Computed values

## GaZr3N2 in P63/mmc, interstitial He
r2SCAN results
binding energy of a single interstitial He atom: -1.83 eV
partial atomic volume of a single added He atom: 5.4 Å^3
change in total cell magnetisation on addition of one helium atom: 0.00 Bohr magnetons

## Sc2Ni9Ir in P-6m2, interstitial He
r2SCAN results
binding energy of a single interstitial He atom: -1.61 eV
partial atomic volume of a single added He atom: 3.7 Å^3
change in total cell magnetisation on addition of one helium atom: 0.12 Bohr magnetons

## rhombohedral Ca6FeCrN6 in R3, He in an interstitial position
r2SCAN results
binding energy of a single interstitial He atom: -0.24 eV
partial atomic volume of a single added He atom: 0.9 Å^3
change in total cell magnetisation on addition of one helium atom: 0.00 Bohr magnetons

## Ti3N4 in C2/m, interstitial He
r2SCAN results
remark: in a cell of 21 atoms
binding energy of a single interstitial He atom: -0.99 eV
partial atomic volume of a single added He atom: 2.5 Å^3

## Mg6Ni16Si7 in Fm-3m, interstitial He
r2SCAN results
binding energy of a single interstitial He atom: -1.50 eV
partial atomic volume of a single added He atom: 3.4 Å^3
change in total cell magnetisation on addition of one helium atom: 0.00 Bohr magnetons

## Ni6Ru2Al7Si2 in P-31m, interstitial He
r2SCAN results
binding energy of a single interstitial He atom: -2.03 eV
partial atomic volume of a single added He atom: 4.6 Å^3
change in total cell magnetisation on addition of one helium atom: 0.00 Bohr magnetons

## B-tantalum(V) oxide, He in an interstitial position
r2SCAN results
binding energy of a single interstitial He atom: -1.01 eV
partial atomic volume of a single added He atom: 8.1 Å^3
change in total cell magnetisation on addition of one helium atom: 0.00 Bohr magnetons

## orthorhombic Hf5Ti2N8 in Cmmm, He in an interstitial position
r2SCAN results
binding energy of a single interstitial He atom: -0.79 eV
partial atomic volume of a single added He atom: 1.8 Å^3
change in total cell magnetisation on addition of one helium atom: 0.00 Bohr magnetons

## cubic Sc6Ni16Si7 in Fm-3m, He in an interstitial position
r2SCAN results
binding energy of a single interstitial He atom: -1.24 eV
partial atomic volume of a single added He atom: 2.4 Å^3
change in total cell magnetisation on addition of one helium atom: -0.84 Bohr magnetons

## rhombohedral Sc3Hf2N in R-3m, He in an interstitial position
r2SCAN results
binding energy of a single interstitial He atom: -1.91 eV
partial atomic volume of a single added He atom: 4.7 Å^3
change in total cell magnetisation on addition of one helium atom: -0.09 Bohr magnetons

## skutterudite-type nickel triphosphide, He in an interstitial position
r2SCAN results
binding energy of a single interstitial He atom: -0.16 eV
partial atomic volume of a single added He atom: 0.9 Å^3
change in total cell magnetisation on addition of one helium atom: 0.00 Bohr magnetons

## Sc2Os in Fd-3m, interstitial He
r2SCAN results
binding energy of a single interstitial He atom: -1.27 eV
partial atomic volume of a single added He atom: 5.1 Å^3
change in total cell magnetisation on addition of one helium atom: -1.27 Bohr magnetons

## rhombohedral Zr8C5 in R-3m, He in an interstitial position
r2SCAN results
binding energy of a single interstitial He atom: -2.14 eV
partial atomic volume of a single added He atom: 3.9 Å^3
change in total cell magnetisation on addition of one helium atom: 0.00 Bohr magnetons

## orthorhombic CsZr14S12 in Cmmm, He in an interstitial position
r2SCAN results
binding energy of a single interstitial He atom: -0.03 eV
partial atomic volume of a single added He atom: 0.9 Å^3
change in total cell magnetisation on addition of one helium atom: 0.00 Bohr magnetons

## trigonal HfAl4C4 in P-3m1, He in an interstitial position
r2SCAN results
remark: in a cell of 27 atoms
binding energy of a single interstitial He atom: -1.90 eV
partial atomic volume of a single added He atom: 3.1 Å^3

## trigonal Sc3V6C8 in P31m, He in an interstitial position
r2SCAN results
binding energy of a single interstitial He atom: -1.78 eV
partial atomic volume of a single added He atom: 4.6 Å^3
change in total cell magnetisation on addition of one helium atom: 0.00 Bohr magnetons

## trigonal Zr9Ga2C6 in P-31m, He in an interstitial position
r2SCAN results
binding energy of a single interstitial He atom: -0.98 eV
partial atomic volume of a single added He atom: 4.2 Å^3
change in total cell magnetisation on addition of one helium atom: 0.00 Bohr magnetons

## monoclinic Sc6AsS5 in C2/m, He in an interstitial position
r2SCAN results
binding energy of a single interstitial He atom: -2.37 eV
partial atomic volume of a single added He atom: 9.3 Å^3
change in total cell magnetisation on addition of one helium atom: 0.00 Bohr magnetons

## orthorhombic KTi3Si3As3 in Fmmm, He in an interstitial position
r2SCAN results
binding energy of a single interstitial He atom: -0.10 eV
partial atomic volume of a single added He atom: 1.7 Å^3
change in total cell magnetisation on addition of one helium atom: 0.00 Bohr magnetons

## CaSc2O4 in Fd-3m, interstitial He
r2SCAN results
binding energy of a single interstitial He atom: -0.80 eV
partial atomic volume of a single added He atom: 2.4 Å^3
change in total cell magnetisation on addition of one helium atom: 0.00 Bohr magnetons

## tetragonal ordered K0.5Na0.5LaVO4 in P4/nmm, He in an interstitial position
r2SCAN results
binding energy of a single interstitial He atom: -0.48 eV
partial atomic volume of a single added He atom: 6.1 Å^3
change in total cell magnetisation on addition of one helium atom: 0.00 Bohr magnetons

## hexagonal Ga2W6N9 in P-62m, He in an interstitial position
r2SCAN results
binding energy of a single interstitial He atom: -0.08 eV
partial atomic volume of a single added He atom: 0.4 Å^3
change in total cell magnetisation on addition of one helium atom: 0.00 Bohr magnetons

## trigonal NaCe2Y5Th2N10 in P3m1, He in an interstitial position
r2SCAN results
binding energy of a single interstitial He atom: -0.51 eV
partial atomic volume of a single added He atom: 2.7 Å^3
change in total cell magnetisation on addition of one helium atom: 0.00 Bohr magnetons

## orthorhombic Hf2AlC in Cmcm, He in an interstitial position
r2SCAN results
binding energy of a single interstitial He atom: -2.76 eV
partial atomic volume of a single added He atom: 7.2 Å^3
change in total cell magnetisation on addition of one helium atom: 0.00 Bohr magnetons

## tetragonal La4ZrN5 in I4, He in an interstitial position
r2SCAN results
binding energy of a single interstitial He atom: -1.51 eV
partial atomic volume of a single added He atom: 4.9 Å^3
change in total cell magnetisation on addition of one helium atom: 0.00 Bohr magnetons

## trigonal Y2Zr6P9 in P-31m, He in an interstitial position
r2SCAN results
binding energy of a single interstitial He atom: -0.37 eV
partial atomic volume of a single added He atom: 2.7 Å^3
change in total cell magnetisation on addition of one helium atom: 0.00 Bohr magnetons

## hexagonal Ti5Ga3 in P63/mcm, He in an interstitial position
r2SCAN results
binding energy of a single interstitial He atom: -1.97 eV
partial atomic volume of a single added He atom: 6.6 Å^3
change in total cell magnetisation on addition of one helium atom: -1.64 Bohr magnetons

## rhombohedral LuPaO4 in R-3m, He in an interstitial position
r2SCAN results
binding energy of a single interstitial He atom: -0.99 eV
partial atomic volume of a single added He atom: 2.0 Å^3
change in total cell magnetisation on addition of one helium atom: 0.00 Bohr magnetons

## Zr3NbO in Pm-3m, interstitial He
r2SCAN results
binding energy of a single interstitial He atom: -2.79 eV
partial atomic volume of a single added He atom: 4.4 Å^3
change in total cell magnetisation on addition of one helium atom: 0.00 Bohr magnetons

## cubic ThCu4Au in F-43m, He in an interstitial position
r2SCAN results
remark: in a cell of 24 atoms
binding energy of a single interstitial He atom: -3.15 eV
partial atomic volume of a single added He atom: 10.4 Å^3

## tetragonal CsPt8Si8 in I41/a, He in an interstitial position
r2SCAN results
binding energy of a single interstitial He atom: -0.18 eV
partial atomic volume of a single added He atom: 1.1 Å^3
change in total cell magnetisation on addition of one helium atom: 0.00 Bohr magnetons

## tetragonal aluminium tetraoxycarbide in I-4, He in an interstitial position
r2SCAN results
binding energy of a single interstitial He atom: -0.67 eV
partial atomic volume of a single added He atom: 3.9 Å^3
change in total cell magnetisation on addition of one helium atom: 0.00 Bohr magnetons